Simulation summary

According to GGA-PBEsol, Si5GeP8 [Cc] has a formation enthalpy of 0.0 eV/atom.

At the TM level, Nb₂W [No. 12] shows a calculated band gap of 0.0 eV.

According to GGA-PBEsol, K2SnTeO6 [R3] (remark: doubtful) has a m_h* (harmonic average over directions) of 5.320 m_0.

At the optB88-vdW level, Al5N2P2Sb [R3m] (on the lattice of Ga5N2P2Sb) (remark: doubtful) shows an average DOS within approximately ±0.2 eV of the Fermi level of 0.203 states/eV per atom.

According to r²SCAN, TiTa₂Pt [No. 40] has an intrinsic resistivity at 300 K of 29 micro-ohm cm.

At the GGA-PBEsol level, Cu₂ScGaS₄ [No. 82] shows a minimum optical phonon frequency ω_min at the Γ point (imaginary modes negative) of 71.77 cm-1, an average high-frequency dielectric constant of 8.766 and a long-wavelength index of refraction (isotropic average) of 2.961.

According to HSE, Fr₃CsBr₄Cl₄ [No. 38] has an effective mass of electrons of 1.17 m_0.

According to HSE, MgRuAs [No. 129] has a formation enthalpy of -0.6 eV/atom.

According to GGA-PBEsol, SrScZn₂Ga₂ [No. 164] (at the lattice parameters of SrYZn₂Ga₂) has a ρ_0 × λ (∥ c) of 27.85 10⁻¹⁶ Ω m².

At the N12 level, SiN₂ [No. 205] (-1% uniaxial deformation along [111]) shows a calculated lowest direct bandgap of 5.953 eV.

At the GGA-PBEsol level, Ba2Au [Amm2] shows a minimum optical phonon frequency ω_min at the Γ point (imaginary modes negative) of 48.08 cm-1.

At the GGA-PBEsol level, RbMgAgTe2 [I-4m2] (-1% uniaxial strain along [001]) shows a volume per atom of 31 A^3/atom.

At the PET-OMat-S+D3(BJ) (machine-learned potential) level, ordered CaAuAs₀.₂₅P₀.₇₅ [No. 44] shows a volume per atom of 21 A^3/atom.

At the HSE level, Ba₂SrSiO₅ [No. 140] shows a calculated band gap of 4.9 eV.

According to HSE06+BSE, GeGa2O4 [Ama2] (+2% biaxial strain in the (010) plane, other dimensions held) has a binding energy of the lowest zero-momentum exciton of 0.660 eV, a first bright exciton energy E_X of 3.970 eV and an index of refraction at 589 nm (excitons included) of 2.086.

According to PET-OMat-S (machine-learned potential), CaHfN₂ [No. 141] (remark: without LO-TO splitting) has a highest optical phonon frequency at Γ of 533 cm-1.

At the MACE-MPA-0 (machine-learned potential) level, Ba₂CaTaO₆ [No. 12] shows a formation enthalpy of -3.0 eV/atom.

At the PET-OMAD-S (machine-learned potential) level, Sc₅Al₂N₇ [No. 166] (under biaxial strain of +1% in the (0001) plane) shows a strain energy E_s of 3.229 meV atom⁻¹ and an avg. in-plane stress (+ = tension) of 4.904 GPa.

At the WC level, CaZnO2 [Cmcm] shows a calculated band gap of 2.2 eV.

At the HSE06+D3(BJ) level, Hf2SnSSe5 [Cm] (+1% uniaxial strain along [010]) shows a volume per atom of 24 A^3/atom.

According to r²SCAN, ZrPdGe [No. 189] has an average DOS within approximately ±0.2 eV of the Fermi level of 0.348 states/eV per atom.

At the GGA-PBEsol level, Sr₄SbBr₅ [No. 12] shows a bulk modulus B_0 of 14 GPa.

According to r²SCAN+D3(BJ), Hg3ZnS2Te2 [Pmm2] (+2.4% biaxial strain in the (001) plane, other dimensions held) has a strain energy E_s of 11.01 meV atom⁻¹ and an avg. in-plane stress (+ = tension) of 2.468 GPa.

At the HSE level, YNbSe₄ [No. 88] shows a calculated band gap of 1.1 eV.

According to HSE06+D3(BJ), monoclinic arsenic(III) selenide (under biaxial strain of +2.25% in the (010) plane) has a calculated lowest direct bandgap of 2.252 eV. When unstrained As2Se3 (phase not stated) is measured, the smallest direct gap is 2.2 eV (single crystal, optical absorption and photoconduction).

According to r²SCAN, MgYAg₂Si₂ [No. 164] has a formation enthalpy of -0.3 eV/atom.

At the DD-r²SCANH level, ZrSSe [No. 11] shows a calculated band gap of 1.5 eV. Experimentally, ZrSSe (P-3m1) has a band gap of 1.46 eV (single crystal, n-type, approximate).

According to PET-OMat-S (machine-learned potential), Ba₂ZnAl [No. 123] has a bulk modulus B_0 of 22 GPa.

According to GGA-PBEsol, YNiSi₂ [No. 38] has a formation enthalpy of -0.5 eV/atom.

At the PET-OMAD-S (machine-learned potential) level, SiGe [Fmmm] (-0.5% biaxial strain in the (001) plane) shows a strain energy E_s of 0.478 meV atom⁻¹ and an avg. in-plane stress (+ = tension) of -0.683 GPa.

At the GGA-PBEsol level, Al2PSb [P3m1] (+3% uniaxial strain along [11-20]) shows a volume per atom of 25 A^3/atom.

At the Stillinger-Weber (force field) level, ordered Hg₀.₄Zn₀.₆Se₀.₄Te₀.₆ [No. 160] (remark: without LO-TO splitting) shows a highest optical phonon frequency at Γ of 302 cm-1.